Computed values

Calculations on Ca₂Au₇Ga in P-4m2 with DFT (r2SCAN) yield an avg. Bader charge (Ca) of 1.49 e, an avg. Bader charge (Au) of -0.51 e and an avg. Bader charge (Ga) of 0.59 e.

With DFT (r2SCAN), we obtain for LuCoC₂ in Amm2 an avg. Bader charge (Lu) of 1.85 e, an avg. Bader charge (Co) of 0.12 e and an avg. Bader charge (C) of -0.99 e.

With DFT (r2SCAN), we obtain for SrRu2Ge3 in Cmcm an avg. Bader charge (Sr) of 1.37 e, an avg. Bader charge (Ru) of -0.53 e and an avg. Bader charge (Ge) of -0.11 e.

Calculations on PrPtSi in I41md with DFT (r2SCAN) yield an avg. Bader charge (Pr) of 1.68 e, an avg. Bader charge (Pt) of -1.79 e and an avg. Bader charge (Si) of 0.11 e.

Calculations on MgCrB4 in I-4m2 with DFT (r2SCAN) yield an avg. Bader charge (Mg) of 1.68 e, an avg. Bader charge (Cr) of 1.08 e and an avg. Bader charge (B) of -0.69 e.

With r²SCAN+rVV10, we obtain for C₁₀H₁₆Ag₂I₄N₄ in P-1 an avg. Bader charge (Ag) of 0.32 e, an avg. Bader charge (C) of 0.50 e, an avg. Bader charge (N) of -1.34 e, an avg. Bader charge (H) of 0.12 e and an avg. Bader charge (I) of -0.53 e.

Calculations on Ca₃MgAu₃ in Cmcm with DFT (r2SCAN) yield an avg. Bader charge (Ca) of 1.39 e, an avg. Bader charge (Mg) of 1.24 e and an avg. Bader charge (Au) of -1.80 e.

With DFT (r2SCAN), we obtain for LaPd₆Al in P4/mmm an avg. Bader charge (La) of 1.47 e, an avg. Bader charge (Pd) of -0.52 e and an avg. Bader charge (Al) of 1.68 e.

Calculations on Ru₂HfSi in P4/mmm with DFT (r2SCAN) yield an avg. Bader charge (Ru) of -0.90 e, an avg. Bader charge (Hf) of 1.64 e and an avg. Bader charge (Si) of 0.16 e.

Calculations on Zn₂Ni₃O₈ in P6₃mc with r²SCAN+U yield an avg. Bader charge (Zn) of 1.42 e, an avg. Bader charge (Ni) of 1.55 e and an avg. Bader charge (O) of -0.94 e.

With r²SCAN+rVV10, we obtain for C12H18Cl2N2O2 in P-1 an avg. Bader charge (C) of 0.21 e, an avg. Bader charge (H) of 0.23 e, an avg. Bader charge (O) of -1.25 e, an avg. Bader charge (N) of -1.34 e and an avg. Bader charge (Cl) of -0.78 e.

Calculations on HfZr₂Ni₄Si₄ in Immm with DFT (r2SCAN) yield an avg. Bader charge (Hf) of 1.56 e, an avg. Bader charge (Zr) of 1.64 e, an avg. Bader charge (Ni) of -0.59 e and an avg. Bader charge (Si) of -0.62 e.

With DFT (r2SCAN), we obtain for Ac2SnS5 in Pbam an avg. Bader charge (Ac) of 2.08 e, an avg. Bader charge (Sn) of 1.63 e and an avg. Bader charge (S) of -1.16 e.

With r²SCAN+rVV10, we obtain for HgCd₃Se₄ in Pmn2₁ an avg. Bader charge (Hg) of 0.45 e, an avg. Bader charge (Cd) of 0.81 e and an avg. Bader charge (Se) of -0.72 e.

Calculations on BaRhIn₄ in Pmma with DFT (r2SCAN) yield an avg. Bader charge (Ba) of 1.19 e, an avg. Bader charge (Rh) of -1.03 e and an avg. Bader charge (In) of -0.04 e.

With DFT (r2SCAN), we obtain for RhB (rhodium monoboride) in P6₃/mmc an avg. Bader charge (Rh) of -0.09 e and an avg. Bader charge (B) of 0.09 e.

Calculations on Sr2Sb in I4/mmm with r²SCAN+rVV10 yield an avg. Bader charge (Sr) of 1.22 e and an avg. Bader charge (Sb) of -2.12 e.

Calculations on ScPd4In in C2/m with DFT (r2SCAN) yield an avg. Bader charge (Sc) of 1.64 e, an avg. Bader charge (Pd) of -0.55 e and an avg. Bader charge (In) of 0.55 e.

With DFT (r2SCAN), we obtain for Y₂Ir₄GaSn₃ in P-4m2 an avg. Bader charge (Y) of 1.84 e, an avg. Bader charge (Ir) of -1.39 e, an avg. Bader charge (Ga) of 0.44 e and an avg. Bader charge (Sn) of 0.49 e.

With DFT (r2SCAN), we obtain for LaPt2CuGa in I-4m2 an avg. Bader charge (La) of 1.70 e, an avg. Bader charge (Pt) of -1.19 e, an avg. Bader charge (Cu) of 0.15 e and an avg. Bader charge (Ga) of 0.54 e.

Calculations on Sc₃Cu₂Ga₄ in C2/m with DFT (r2SCAN) yield an avg. Bader charge (Sc) of 1.53 e, an avg. Bader charge (Cu) of -0.80 e and an avg. Bader charge (Ga) of -0.75 e.

With DFT (r2SCAN), we obtain for LaZn₂Al₃ in C2/m an avg. Bader charge (La) of 1.39 e, an avg. Bader charge (Zn) of -1.36 e and an avg. Bader charge (Al) of 0.44 e.

With DFT (r2SCAN), we obtain for ZrPt7 in I4/mmm an avg. Bader charge (Zr) of 1.96 e and an avg. Bader charge (Pt) of -0.28 e.

With DFT (r2SCAN), we obtain for FeGa₂Al₆ in P-62m an avg. Bader charge (Fe) of -3.97 e, an avg. Bader charge (Ga) of -1.81 e and an avg. Bader charge (Al) of 1.26 e.